Formula  Symmetry  Case  Method  Remark  Result
LiCrPBr  P3m1  +3% biaxial strain in the (0001) plane  SevenNet-l3i5 (machine-learned potential)  -  energy relative to the unstrained cell 10.70 meV/atom; mean in-plane stress, positive in tension 2.950 GPa
ScInGa2O6  R3  +1.5% biaxial strain in the (0001) plane  PET-MAD-S 1.6 (machine-learned potential)  -  energy relative to the unstrained cell 5.978 meV/atom; mean in-plane stress, positive in tension 5.896 GPa
MgGeN2  P3m1  +1.6% uniaxial strain along [0001], other dimensions held  DFT-PBE  -  energy relative to the unstrained cell 2.211 meV/atom; uniaxial stress, positive in tension 4.060 GPa
Sb4TeSe  P-3m1  +1.5% uniaxial strain along [0001]  DFT-PBEsol  -  energy relative to the unstrained cell 0.550 meV/atom; uniaxial stress, positive in tension 0.547 GPa
BaY2MnO5  Immm  -1.6% uniaxial strain along [100]  PET-OMat-S (machine-learned potential)  -  energy relative to the unstrained cell 2.253 meV/atom; uniaxial stress, positive in tension -3.063 GPa
Nb2C  P-3m1  +1.5% shear strain between [11-20] and [0001]  PET-OMAD-S (machine-learned potential)  -  energy relative to the unstrained cell 0.357 meV/atom; shear stress 0.510 GPa
NbSiC2  P63mc  -2.4% uniaxial strain along [11-20], other dimensions held  PET-OMat-S (machine-learned potential)  -  energy relative to the unstrained cell 7.176 meV/atom; uniaxial stress, positive in tension -8.003 GPa
SbP4TaO10  Pc  -1.5% biaxial strain in the (010) plane, other dimensions held  MACE-MPA-0 (machine-learned potential)  -  energy relative to the unstrained cell 2.019 meV/atom; mean in-plane stress, positive in tension -1.450 GPa
GeSi5N8  Pm  +2.4% biaxial strain in the (010) plane  MACE-MPA-0 (machine-learned potential)  -  energy relative to the unstrained cell 18.87 meV/atom; mean in-plane stress, positive in tension 11.18 GPa
V2NbMoO8  Cmmm  +1.6% uniaxial strain along [001], other dimensions held  PET-OMat-S (machine-learned potential)  doubtful: it relaxed to a cell whose proportions differ from the given one's by over 8%  energy relative to the unstrained cell 5.982 meV/atom; uniaxial stress, positive in tension 6.848 GPa
HfZr3O8  P-4m2  -4.5% biaxial strain in the (001) plane  DFT-PBE  -  energy relative to the unstrained cell 84.78 meV/atom; mean in-plane stress, positive in tension -27.37 GPa
3R-InSe  -  +1% uniaxial strain along [0001]  PBE+D3(BJ)  -  energy relative to the unstrained cell 0.265 meV/atom; uniaxial stress, positive in tension 0.289 GPa
GeWO5  Pmma  +1.5% uniaxial strain along [100], other dimensions held  DFT (LDA)  -  energy relative to the unstrained cell 3.144 meV/atom; uniaxial stress, positive in tension 6.156 GPa
WMoSTe3  P3m1  +2.4% uniaxial strain along [1-100], other dimensions held  rVV10  -  energy relative to the unstrained cell 5.638 meV/atom; uniaxial stress, positive in tension 3.025 GPa
Ba2TiSnO6  P4/mmm  +1.6% biaxial strain in the (100) plane, other dimensions held  rigid-ion Morse (force field)  -  energy relative to the unstrained cell 7.370 meV/atom; mean in-plane stress, positive in tension 5.253 GPa
SiGe  P3m1  +0.75% biaxial strain in the (0001) plane  PET-OMAD-S (machine-learned potential)  -  energy relative to the unstrained cell 1.275 meV/atom; mean in-plane stress, positive in tension 1.269 GPa
CoNiSi4  P4/mmm  -3% biaxial strain in the (001) plane  GFN1-xTB (tight binding)  -  energy relative to the unstrained cell 7.537 meV/atom; mean in-plane stress, positive in tension -1.468 GPa
IrCo3Si4  R3  +3% shear strain between [0001] and [1-100]  DFT-PBE  -  energy relative to the unstrained cell 3.119 meV/atom; shear stress 2.909 GPa
ThSi  P63/mmc  -1.5% uniaxial strain along [0001]  PET-OMat-S (machine-learned potential)  -  energy relative to the unstrained cell 4.365 meV/atom; uniaxial stress, positive in tension -2.952 GPa
GaAl3N4  P3m1  +3% biaxial strain in the (0001) plane  MACE-MPA-0 (machine-learned potential)  -  energy relative to the unstrained cell 24.55 meV/atom; mean in-plane stress, positive in tension 11.59 GPa
SnSi11  C222  +1.5% biaxial strain in the (001) plane, other dimensions held  DFT-r2SCAN  doubtful  energy relative to the unstrained cell 5.558 meV/atom
CuPt-ordered GaAlAs2  -  +3% uniaxial strain along [1-100]  DFT-PBE  -  energy relative to the unstrained cell 6.752 meV/atom; uniaxial stress, positive in tension 3.051 GPa
Al3P2As  Imm2  -0.75% uniaxial strain along [001]  PET-OMat-S (machine-learned potential)  -  energy relative to the unstrained cell 0.286 meV/atom; uniaxial stress, positive in tension -0.573 GPa
InAlAsSb  P3m1  +1.5% biaxial strain in the (10-10) plane  DFT-PBEsol  -  energy relative to the unstrained cell 4.018 meV/atom; mean in-plane stress, positive in tension 1.511 GPa
sulvanite Cu3NbS4  -  -1% uniaxial strain along [001]  MACE-MPA-0 (machine-learned potential)  -  energy relative to the unstrained cell 0.576 meV/atom; uniaxial stress, positive in tension -0.868 GPa
BaPO3  P21/c  +3% uniaxial strain along [100], other dimensions held  PET-OMAD-S (machine-learned potential)  -  energy relative to the unstrained cell 2.965 meV/atom; uniaxial stress, positive in tension 1.756 GPa
hcp Pd  -  -1% biaxial strain in the (10-10) plane  GFN1-xTB (tight binding)  -  energy relative to the unstrained cell 0.290 meV/atom; mean in-plane stress, positive in tension -0.215 GPa
Ag2BiPO6  R3  -2.4% uniaxial strain along [0001]  SevenNet-l3i5 (machine-learned potential)  -  energy relative to the unstrained cell 1.070 meV/atom; uniaxial stress, positive in tension -1.015 GPa
wurtzite ZnS  P63mc  +0.5% uniaxial strain along [0001]  MS2  -  energy relative to the unstrained cell 0.130 meV/atom; uniaxial stress, positive in tension 0.616 GPa
Li2TaNbO6  R-3  +1% biaxial strain in the (10-10) plane  DFT-PBE  -  energy relative to the unstrained cell 1.874 meV/atom; mean in-plane stress, positive in tension 3.087 GPa
tetragonal Cu2CdGeSe4  -  +1.5% biaxial strain in the (110) plane  DFT-PBEsol  -  energy relative to the unstrained cell 3.361 meV/atom; mean in-plane stress, positive in tension 1.629 GPa
Mg7ZnO8  P2/m  +3.6% shear strain between [100] and [010]  DFT-r2SCAN  -  energy relative to the unstrained cell 5.027 meV/atom; shear stress 4.804 GPa